Calculated properties

r2SCAN+rVV10 run on free-standing (010) slab of monoclinic (P21/c) Hf0.5Zr0.5O2 with 6 cation layers, Hf and Zr in alternate planes, with 1 × (O replaced by 2 F) on each face per 27 Å² cell (remark: not checked against measurements; the k-mesh can miss a band edge) finished: electron affinity (from the bulk band edge, face with the higher vacuum level) = 4.01 eV, electron affinity (from the bulk band edge, face with the lower vacuum level) = 3.74 eV
one-shot HSE06 on r2SCAN+rVV10 orbitals and geometries run on free-standing (-101) slab of monoclinic (P21/c) HfO2 with 8 cation layers, with 1 × (3 O replaced by 2 N) on each face per 35 Å² cell (remark: not checked against measurements; the k-mesh can miss a band edge) finished: electron affinity (from the bulk band edge, mean of both faces) = 2.00 eV
r2SCAN+rVV10 run on free-standing (-111) slab of monoclinic (P21/c) ZrO2 with 5 cation layers, with 4 H2O taken up on each face per 44 Å² cell (remark: not checked against measurements; some molecules are loosely bound and turn easily; sensitive to the arrangement of H; the k-mesh can miss a band edge) finished: electron affinity (from the bulk band edge, mean of both faces) = 1.42 eV
HSE06 on r2SCAN+rVV10 geometries run on freestanding AlN thin film with (10-10) orientation and 4 cation layers derived from the wurtzite structure (P63mc), bare (remark: not checked against measurements; the k-mesh can miss a band edge) finished: electron affinity (from the bulk band edge, mean of both faces) = 1.08 eV
one-shot HSE06 on r2SCAN+rVV10 orbitals and geometries run on a free-standing (01-12) film of 8 cation layers cut from α (corundum, R-3c) Al2O3, indexed on a 4.8 × 4.8 × 13.0 Å cell, with 1 H2O taken up on each face per 24 Å² cell (remark: not checked against measurements; sensitive to the arrangement of H; the k-mesh can miss a band edge) finished: electron affinity (from the bulk band edge, mean of both faces) = -0.28 eV
r2SCAN+rVV10 run on I41/amd TiO2 (anatase) as a freestanding (112) slab 4 cation layers thick, bare (remark: not checked against measurements; the k-mesh can miss a band edge) finished: electron affinity (from the bulk band edge, mean of both faces) = 5.62 eV
HSE06 on r2SCAN+rVV10 geometries run on a free-standing (110) film of 7 cation layers cut from zinc blende (F-43m) GaN, indexed on a 4.5 × 4.5 × 4.5 Å cell, bare (remark: not checked against measurements; the k-mesh can miss a band edge) finished: electron affinity (from the bulk band edge, mean of both faces) = 3.58 eV
r2SCAN+rVV10 run on freestanding ZnO thin film with (0001) orientation and 3 cation layers derived from the wurtzite structure (P63mc), 2×2 cell, with 2 × (F⁻ added on the positive face and H⁺ added on the negative face) per 36 Å² cell (remark: not checked against measurements; sensitive to the arrangement of H; the k-mesh can miss a band edge) finished: electron affinity (from the bulk band edge, polarization's positive face) = 5.58 eV, electron affinity (from the bulk band edge, polarization's negative face) = 3.81 eV